First-principles data

r²SCAN predicts that tetragonal As4 Be2 Si1 Sn1 (space group I-4) (+0.8% equibiaxial strain in (110)) has a strain energy E_s of 1.426 meV atom⁻¹ and a mean in-plane stress (negative in compression) of 1.363 GPa.

r²SCAN gives IrN2 (space group P21/c) (-1.2% uniaxial strain along [010]) a strain energy E_s of 3.533 meV atom⁻¹ and a uniaxial stress (+ tensile, − compressive) of -10.46 GPa.

r2SCAN+D4 gives tetragonal Bi2 Cu2 O2 S1 Se1 (space group P4mm) (-2.4% strain applied along the [001] axis) a strain energy E_s of 2.381 meV atom⁻¹ and a uniaxial stress (+ tensile, − compressive) of -1.790 GPa.

GGA-PBEsol predicts that stannite Cu2ZnGeS4 (+2.4% strain along [001], no Poisson relaxation) has a strain energy E_s of 3.682 meV atom⁻¹ and a uniaxial stress (+ tensile, − compressive) of 2.669 GPa.

GGA-PBEsol predicts that wurtzite BeO (sheared by +3.6% between the [11-20] and [0001] axes) has a strain energy E_s of 3.820 meV atom⁻¹ and a shear component of the stress tensor of 4.919 GPa.

GGA-PBEsol predicts that trigonal Al1 In1 Mo2 O8 (space group P-3m1) (+0.5% equibiaxial strain in (0001)) has a strain energy E_s of 0.415 meV atom⁻¹ and a mean in-plane stress (negative in compression) of 0.828 GPa.

GGA-PBEsol predicts that rhombohedral Mg1 Se2 Te3 Zn4 (space group R3m) (-2% strain applied along the [1-100] axis) has a strain energy E_s of 2.045 meV atom⁻¹ and a uniaxial stress (+ tensile, − compressive) of -1.211 GPa.

r²SCAN gives wurtzite ZnS (-4.5% strain along [1-100], no Poisson relaxation) a strain energy E_s of 16.82 meV atom⁻¹ and a uniaxial stress (+ tensile, − compressive) of -6.099 GPa.

GGA-PBEsol gives orthorhombic Al1 Mn1 Sn1 (space group Pnma) (+0.8% equibiaxial strain in (001)) a strain energy E_s of 1.001 meV atom⁻¹ and a mean in-plane stress (negative in compression) of 1.315 GPa.

GGA-PBEsol gives B3P2Sb (space group P3m1) (-1.5% biaxial strain in the (0001) plane) a strain energy E_s of 7.148 meV atom⁻¹ and a mean in-plane stress (negative in compression) of -5.738 GPa.

optB86b-vdW predicts that trigonal O3 Rb2 Te1 (space group P321) (+1.5% equibiaxial strain in (0001)) has a strain energy E_s of 1.548 meV atom⁻¹ and a mean in-plane stress (negative in compression) of 0.863 GPa.

MACE-MPA-0+D3(BJ) (machine-learned potential) gives trigonal Ge1 Sn1 (space group P3m1) (+1.5% equibiaxial strain in (11-20)) a strain energy E_s of 3.856 meV atom⁻¹ and a mean in-plane stress (negative in compression) of 1.438 GPa.

r²SCAN predicts that monoclinic Ba1 Cl3 S3 Sr2 Tl3 (space group Cm) (+2% equibiaxial strain in (001)) has a strain energy E_s of 3.842 meV atom⁻¹ and a mean in-plane stress (negative in compression) of 0.940 GPa.

GGA-PBEsol predicts that orthorhombic In1 Nb1 O4 (space group Pnc2) (+1.2% equibiaxial strain in (001)) has a strain energy E_s of 2.967 meV atom⁻¹ and a mean in-plane stress (negative in compression) of 3.277 GPa.

HISS gives rhombohedral Al3 Cu1 Nb1 Ta1 (space group R3m) (+2% strain along [1-100], no Poisson relaxation) a strain energy E_s of 6.182 meV atom⁻¹ and a uniaxial stress (+ tensile, − compressive) of 6.493 GPa.

r²SCAN predicts that zinc blende ZnO (-1.6% strain applied along the [110] axis) has a strain energy E_s of 1.112 meV atom⁻¹ and a uniaxial stress (+ tensile, − compressive) of -1.895 GPa.

r2SCAN+SOC predicts that monoclinic Ag1 Au2 I1 Se3 Te1 (space group Cm) (+1.5% strain applied along the [001] axis) has a strain energy E_s of 0.145 meV atom⁻¹ and a uniaxial stress (+ tensile, − compressive) of 0.117 GPa.

PET-MAD-S 1.6+D3(BJ) (machine-learned potential) gives monoclinic S1 Sc4 Se3 Te2 (space group C2) (-1% equibiaxial strain in (010)) a strain energy E_s of 2.080 meV atom⁻¹ and a mean in-plane stress (negative in compression) of -1.296 GPa.

MACE-MPA-0 (machine-learned potential) predicts that rhombohedral Al3 As2 Ga2 P3 (space group R3m) (+0.5% equibiaxial strain in (0001)) has a strain energy E_s of 0.606 meV atom⁻¹ and a mean in-plane stress (negative in compression) of 0.881 GPa.

EAM (force field) gives α-Zr (sheared by +4.5% between the [11-20] and [0001] axes) a strain energy E_s of 7.004 meV atom⁻¹ and a shear component of the stress tensor of 2.090 GPa.

GGA-PBEsol gives monoclinic Mg1 O6 Sr5 (space group C2/m) (+1% equibiaxial strain in (100)) a strain energy E_s of 1.853 meV atom⁻¹ and a mean in-plane stress (negative in compression) of 1.877 GPa.

PET-OMat-S (machine-learned potential) predicts that hexagonal InGaO3 (space group P63/mmc) (+1.6% biaxial strain in the (11-20) plane, other dimensions held) has a strain energy E_s of 6.845 meV atom⁻¹ and a mean in-plane stress (negative in compression) of 5.484 GPa.

PET-MAD-S 1.6 (machine-learned potential) gives orthorhombic Al2 Ga1 P3 (space group Imm2) (under biaxial strain of +3% in the (001) plane, other dimensions fixed) a strain energy E_s of 19.48 meV atom⁻¹ and a mean in-plane stress (negative in compression) of 4.795 GPa.

r²SCAN predicts that orthorhombic Ba1 Ca1 O4 Sr2 (space group Cmmm) (-1.6% equibiaxial strain in (001)) has a strain energy E_s of 5.087 meV atom⁻¹ and a mean in-plane stress (negative in compression) of -3.010 GPa.

GGA-PBEsol gives trigonal Al1 N3 Sc2 (space group P-3m1) (-0.5% equibiaxial strain in (0001)) a strain energy E_s of 0.901 meV atom⁻¹ and a mean in-plane stress (negative in compression) of -2.750 GPa.

r2SCAN+D3(BJ)-ATM predicts that orthorhombic In1 S3 Sb1 (space group Cmc2_1) (-2.4% strain applied along the [010] axis) has a strain energy E_s of 1.664 meV atom⁻¹ and a uniaxial stress (+ tensile, − compressive) of -0.988 GPa.

vdW-DF2 gives tetragonal C4 Ge1 Si4 Sn1 (space group I-4) (+0.75% strain applied along the [001] axis) a strain energy E_s of 0.506 meV atom⁻¹ and a uniaxial stress (+ tensile, − compressive) of 1.610 GPa.

mBEEF gives monoclinic I4 In1 K2 Na1 (space group P2/m) (+1.5% strain applied along the [010] axis) a strain energy E_s of 0.514 meV atom⁻¹ and a uniaxial stress (+ tensile, − compressive) of 0.263 GPa.

PET-OMat-S (machine-learned potential) predicts that tetragonal Co4 Ge1 Mn3 (space group I4/mmm) (+1.6% equibiaxial strain in (100)) has a strain energy E_s of 6.832 meV atom⁻¹ and a mean in-plane stress (negative in compression) of 5.698 GPa.

GGA-PBEsol predicts that orthorhombic MgSiN2 (space group Pna21) (+2.4% uniaxial strain along [100]) has a strain energy E_s of 4.534 meV atom⁻¹ and a uniaxial stress (+ tensile, − compressive) of 5.757 GPa.

GGA-PBEsol predicts that NbP2 (space group C2/m) (+1.2% uniaxial strain along [010]) has a strain energy E_s of 1.700 meV atom⁻¹ and a uniaxial stress (+ tensile, − compressive) of 2.877 GPa.

r²SCAN gives tetragonal Br2 Cl4 Rb2 Ti1 (space group I4/mmm) (+0.8% equibiaxial strain in (001)) a strain energy E_s of 0.236 meV atom⁻¹ and a mean in-plane stress (negative in compression) of 0.157 GPa.